Task: estimate the rev-vdW-DF2 result for Ga2Al5P4Sb3 [R3m, rhombohedral].
Answer: theoretical VBM–CBM gap 0.00 eV

Q: What does hybrid DFT (HSE06) give for Li3ScAs2 [P-3m1, trigonal] (remark: doubtful)?
A: The theoretical VBM–CBM gap is 0.27 eV.

Q: What does optB88-vdW give for ordered In0.5Ga0.5Br3 [C2, monoclinic]?
A: The theoretical lowest direct bandgap is 2.136 eV.

Task: estimate the DFT (PBEsol) result for La2FeZnO6 [R-3, rhombohedral] (at 20 GPa).
Answer: magnetic moment 0.20 μB/atom

Q: What does DFT (r2SCAN) give for AgSbS3 [Cmcm]?
A: The E_f is -0.07 eV per atom.

Task: estimate the hybrid DFT (HSE06) result for SrLaIr [P3m1] (remark: doubtful).
Answer: mean Fermi velocity ⟨v_F⟩ 4.016 10⁵ m/s

Task: estimate the DFT (r2SCAN) result for Ba2SrGa2 [P-3m1, trigonal].
Answer: density of states within about 0.2 eV of the Fermi energy 0.647 states/eV per atom, direction-averaged Drude plasma frequency 1.919 eV, basal-plane Drude plasma energy ħω_p 2.041 eV, free-carrier plasma energy in the c direction 1.648 eV, direction-averaged ρλ 51.74 10⁻¹⁶ Ω m² and basal-plane ρλ 46.02 10⁻¹⁶ Ω m²

Q: What does mBEEF give for LaLuP2 [P4/mmm, tetragonal]?
A: The atomic volume is 24.6 Å3/atom.